Computed values

Task: estimate the HSE06 result for C incorporated on the O sublattice paired with La incorporated on the Hf sublattice in HZO (Pc, #7) (polar orthorhombic phase, Hf and Zr in alternate (001) planes, charge 0, spin 1/2, on the O site with 2 Hf and 2 Zr at a mean 2.19 Å, about C1 symmetry, nucleus: Zr with 6 O at 2.05 to 2.18 Å and 1 C at 2.59 Å, 2.59 Å from the atom with the most spin) (remark: this charge is never the stable one).
Answer: net f spin on the atom (in its PAW sphere) 0.001 electrons

Q: What does HSE06 give for Al incorporated on the Si sublattice paired with Zr incorporated on the Si sublattice in low quartz (silica) (charge 0, spin 1/2, about C1 symmetry, nucleus: Zr with 4 O at 1.90 to 2.03 Å, part of the defect, 2.03 Å from the atom with the most spin) (remark: HSE06, which gave the structure, may spread the hole too far)?
A: The net f spin on the atom (in its PAW sphere) is 0.001 electrons.